Ga2Te3 (space group I41md) was studied in r2SCAN + SOC (remark: The undoped crystal's own electrons and holes change the coefficient by 10 μV/K or more up to 10¹⁸ per cm³ at 900 K, and the second set's often at heavier doping and lower temperature too. Those values hang on the gap, and on giving electrons and holes the same relaxation time. r2SCAN usually makes a gap too narrow. HSE06 gives these bands a gap of 1.41 eV), where its intrinsic Seebeck coefficient at 600 K equals -118 μV/K and its intrinsic Seebeck coefficient at 900 K equals -70 μV/K.
Within HSE06 + SOC, Ag1 Cd2 Ga1 O4 (space group I-42m) is found to have an intrinsic Seebeck coefficient at 600 K of -731 μV/K and an intrinsic Seebeck coefficient at 900 K of -486 μV/K.
Within r2SCAN + SOC, Na1 P1 Zn1 (space group P4/nmm) (remark: The undoped crystal's own electrons and holes change the coefficient by 10 μV/K or more up to 10¹⁸ per cm³ at 900 K, and the second set's often at heavier doping and lower temperature too. Those values hang on the gap, and on giving electrons and holes the same relaxation time. r2SCAN usually makes a gap too narrow. HSE06 gives these bands a gap of 1.75 eV) is found to have an intrinsic Seebeck coefficient at 600 K of -264 μV/K and an intrinsic Seebeck coefficient at 900 K of -157 μV/K.
Ba1 P2 Si2 (space group P4_2mc) was studied in r2SCAN + SOC (remark: The undoped crystal's own electrons and holes change the coefficient by 10 μV/K or more up to 10¹⁸ per cm³ at 900 K, and the second set's often at heavier doping and lower temperature too. Those values hang on the gap, and on giving electrons and holes the same relaxation time. r2SCAN usually makes a gap too narrow. HSE06 gives these bands a gap of 1.33 eV), where its undoped a-axis Seebeck coefficient at 600 K equals -34 μV/K, its undoped a-axis Seebeck coefficient at 900 K equals -65 μV/K, its thermoelectric power of the undoped crystal parallel to the c axis at 600 K equals 497 μV/K and its thermoelectric power of the undoped crystal parallel to the c axis at 900 K equals 316 μV/K.
Within r2SCAN + SOC, Cu1 Mg1 Se3 Y1 (space group P2_1/m) (remark: The undoped crystal's own electrons and holes change the coefficient by 10 μV/K or more up to 10¹⁸ per cm³ at 900 K, and the second set's often at heavier doping and lower temperature too. Those values hang on the gap, and on giving electrons and holes the same relaxation time. r2SCAN usually makes a gap too narrow. HSE06 gives these bands a gap of 1.54 eV) is found to have an intrinsic Seebeck coefficient at 600 K of -315 μV/K and an intrinsic Seebeck coefficient at 900 K of -248 μV/K.
Within r2SCAN + SOC, ordered Mg0.8Cd0.2Te (space group P3m1) is found to have an intrinsic Seebeck coefficient at 900 K of -604 μV/K.
D022 TaAl3 (space group I4/mmm) was studied in HSE06 + SOC, where its intrinsic Seebeck coefficient at 300 K equals -16 μV/K, its intrinsic Seebeck coefficient at 600 K equals -6 μV/K and its intrinsic Seebeck coefficient at 900 K equals 0 μV/K.
Bi1 O3 Sr1 (space group C2/c) was studied in r2SCAN + SOC (remark: The undoped crystal's own electrons and holes change the coefficient by 10 μV/K or more up to 10¹⁸ per cm³ at 600 K and up to 10¹⁹ at 900 K, and the second set's often at heavier doping and lower temperature too. Those values, of which some even have their sign reversed, hang on the gap, and on giving electrons and holes the same relaxation time. r2SCAN usually makes a gap too narrow. HSE06 gives these bands a gap of 1.29 eV), where its intrinsic Seebeck coefficient at 600 K equals -317 μV/K and its intrinsic Seebeck coefficient at 900 K equals -235 μV/K.
Bi4 Pd4 Zr3 (space group I-42m) was studied in HSE06 + SOC, where its undoped a-axis Seebeck coefficient at 300 K equals -284 μV/K, its undoped a-axis Seebeck coefficient at 600 K equals -129 μV/K, its undoped a-axis Seebeck coefficient at 900 K equals -89 μV/K, its thermoelectric power of the undoped crystal parallel to the c axis at 300 K equals -618 μV/K, its thermoelectric power of the undoped crystal parallel to the c axis at 600 K equals -300 μV/K and its thermoelectric power of the undoped crystal parallel to the c axis at 900 K equals -255 μV/K.
Within HSE06 + SOC, Ga1 P3 Sr3 (space group Cmce) is found to have an intrinsic Seebeck coefficient at 900 K of -297 μV/K.
ordered ZnTe0.5Se0.5 (space group P3m1) was studied in r2SCAN + SOC (remark: The undoped crystal's own electrons and holes change the coefficient by 10 μV/K or more up to 10¹⁸ per cm³ at 900 K, and the second set's often at heavier doping and lower temperature too. Those values hang on the gap, and on giving electrons and holes the same relaxation time. r2SCAN usually makes a gap too narrow. HSE06 gives these bands a gap of 1.21 eV), where its intrinsic Seebeck coefficient at 600 K equals -315 μV/K and its intrinsic Seebeck coefficient at 900 K equals -236 μV/K.
Within r2SCAN + SOC, hexagonal antiperovskite Ba3SbN (space group P63/mmc) (remark: The undoped crystal's own electrons and holes change the coefficient by 10 μV/K or more up to 10¹⁸ per cm³ at 900 K, and the second set's often at heavier doping and lower temperature too. Those values hang on the gap, and on giving electrons and holes the same relaxation time. r2SCAN usually makes a gap too narrow. HSE06 gives these bands a gap of 1.30 eV) is found to have an intrinsic Seebeck coefficient at 600 K of 66 μV/K and an intrinsic Seebeck coefficient at 900 K of -11 μV/K.